Calculated properties

Calculations on Ru2Ir2BeSi2 in Pnma with r²SCAN yield a V/N of 12.4 Å3/atom.
With r2SCAN+rVV10, we obtain for AgMg2InTe4 in I-42m a V/N of 33.4 Å3/atom.
Calculations on Li2PtAl3O6 in R-3m (wavelength: 633, thickness: 10) with PBEsol yield a smallest principal value of ħω_p of 0.01 eV, an intermediate-to-maximum principal plasma frequency ratio of 1, a reflectance at 633 nm of 13 %, a −ε_1/ε_2 at 633 nm of 0.00, a L* of 47 and an a* of -3.
With r2SCAN+U, we obtain for VMoO5F in Pc an E_f of -2.16 eV/atom.
Calculations on SrNiSi3 in I4mm with r²SCAN yield an E_f of -0.45 eV/atom.
Calculations on RbCuO2 in Pmmm with r2SCAN+U yield a D_calc of 4.78 g/cc and a decomposition energy ΔE_d (compound minus competing phases) of 91 meV atom⁻¹.
With r2SCAN, from the Fermi surface, we obtain for BaTaO3 in Pm-3m a directionally averaged Drude plasma energy of 4.89 eV.
Calculations on nitrogen trifluoride (NF3) in F23 with HSE06 yield a calculated E_gap of 8.62 eV.